rev-vdW-DF2 predicts that an ordered monolayer of the phosphonic acid C4H11O3P (R-PO(OH)2 → RPO3H* + ½ H2, R = butyl) on clean Ru(10-10) single-crystal surface (3.49 molecules per nm², 2 per cell) has a number of gauche bonds in the tails of 0 per cell, a mean number of bonds to the surface of 2 per molecule and a mean bond length from the molecule's O to the surface's Ru of 2.08 Å.